A substitutional Te impurity at the Bi site (TeBi) in Rb2KAu3Bi2 (#166) (1 out of 8) was studied in DFT-LDA (remark: doubtful), where its energy of substitution equals -0.43 eV. Within r2SCAN meta-GGA, KBa2BiO (#12) is found to have an atomic volume of 31.4 A^3/atom. HfZrTa2Se8 (#12) was studied in rVV10, where its near-Fermi-level density of states (DOS, window half-width ≈ 0.4 eV) equals 0.401 states/eV per atom. The (100) surface of FrAuI2Cl (I4/mmm) (8.1 Å film) was studied in HSE06 hybrid DFT, where its surface energy σ equals 0.08 J/m^2. a Be2Hf(11-20) slab (#191) (9.4 Å thick) was studied in r2SCAN meta-GGA, where its mean nearest-neighbour distance equals 2.321 Å, its film thickness t from the outermost nuclear positions equals 7.458 Å and its min. internuclear distance equals 2.156 Å. Within DFT (PBEsol), Sc3Se2S (Immm) is found to have a wavenumber of the lowest-lying optical phonon at the Brillouin zone centre (negative if imaginary) of 83.55 cm-1. A substitutional Ir impurity at the Ti site (IrTi) in orthorhombic BaTiO3 (1 out of 6) was studied in DFT (PBEsol), where its energy of substitution equals 7.46 eV. Within HSE06 hybrid DFT, the (11-20) surface of Sr2PtNiO6 (R-3) (11.1 Å film) is found to have an ionization energy of 6.36 eV. Within HSE06 hybrid DFT, MgPtPdAu (#47) is found to have a near-Fermi-level density of states (DOS, window half-width ≈ 0.4 eV) of 0.376 states/eV per atom. Within PET-OMAD-S (machine-learned potential), a LaYAgAl(110) slab (#216) (7.8 Å thick) (remark: doubtful: the cell's symmetry or starting geometry may have kept it from a lower structure) is found to have a surface energy σ of 0.86 J/m^2. A substitutional N impurity at the O site (NO) in Sn2OF5 (#12) (1 out of 4) was studied in SevenNet-l3i5 (machine-learned potential), where its energy of substitution equals 3.96 eV. A neutral Sn-on-Cu antisite in Ni6AuCu2Sn3 (I4/mmm) (24-atom cell, from the pure elements) was studied in DFT-LDA (remark: doubtful: it includes the strain energy of another functional's geometry), where its E_form equals 0.57 eV.